formula & space group & theory & formation enthalpy [eV atom⁻¹] \\
\hline
GdCN2Cl & P21/m, no. 11 & r²SCAN & -1.37 \\